First-principles data

Hg3SSe2 (Cc), (010) surface, 12.8 Å film by HSE (remark: doubtful: it includes the strain energy of another functional's geometry) → surface energy 0.16 J/m²
K2TlBr3 (Immm), (100) surface, 9.3 Å film by r²SCAN → surface energy 0.22 J/m²